Crystal & System & Theory & Remark & Result \\
\hline
4H-silicon carbide & B$_\text{Si}$-C$_\text{Si}$ complex, 4H polytype, charge +1, C1 symmetry, atom: the defect's C, with 4 C as neighbours & r2SCAN & the structure may be metastable in r2SCAN; the structure changed as it relaxed; further local modes may be missing & single-atom (Einstein) wavenumber (stiffest axis, with all other atoms held) 848 cm-1; single-atom (Einstein) wavenumber (middle axis, with all other atoms held) 719 cm-1; single-atom (Einstein) wavenumber (softest axis, with all other atoms held) 466 cm-1 \\
Si (silicon) & Al$_\text{Si}$-O$_\text{i}$ complex, charge +1, C2v symmetry, atom: the defect's Al, with 1 O and 4 Si as neighbours & r2SCAN & - & single-atom (Einstein) wavenumber (stiffest axis, with all other atoms held) 439 cm-1; single-atom (Einstein) wavenumber (middle axis, with all other atoms held) 421 cm-1; single-atom (Einstein) wavenumber (softest axis, with all other atoms held) 115 cm-1 \\
α-quartz silica & P$_\text{Si}$, charge +1, C2 symmetry, atom: the defect's P, with 4 O as neighbours & HSE06 at r2SCAN's lattice & - & single-atom (Einstein) wavenumber (stiffest axis, with all other atoms held) 790 cm-1 \\
monoclinic hafnium oxide & Si$_\text{Hf}$-N$_\text{i}$ complex, charge +2, C1 symmetry, atom: the defect's N, with 2 O and 1 Si as neighbours & r2SCAN & - & single-atom (Einstein) wavenumber (stiffest axis, with all other atoms held) 1113 cm-1; single-atom (Einstein) wavenumber (middle axis, with all other atoms held) 961 cm-1; single-atom (Einstein) wavenumber (softest axis, with all other atoms held) 334 cm-1 \\
β-silicon nitride & Hf$_\text{Si}$-Mg$_\text{Si}$ complex, charge -1, C1 but nearly Cs symmetry, atom: the defect's Mg, with 4 N as neighbours & r2SCAN & - & single-atom (Einstein) wavenumber (stiffest axis, with all other atoms held) 545 cm-1; single-atom (Einstein) wavenumber (middle axis, with all other atoms held) 476 cm-1; single-atom (Einstein) wavenumber (softest axis, with all other atoms held) 347 cm-1 \\